First-principles data

low-density amorphous InGaZnO4 (5.53 g/cm³), O atom (bonded to 3 In and 1 Zn; 2.98 Å from the defect) at an O vacancy (charge 0; the missing O was bonded to 3 In and 1 Ga; nearest metals In at 2.2 Å, Ga at 2.2 Å, In at 2.4 Å, In at 2.8 Å and In at 3.0 Å)
functional: LAK on r²SCAN geometries
remark: such values missed their lab check; a learned potential made the glass
C_Q(¹⁷O): 1.36 MHz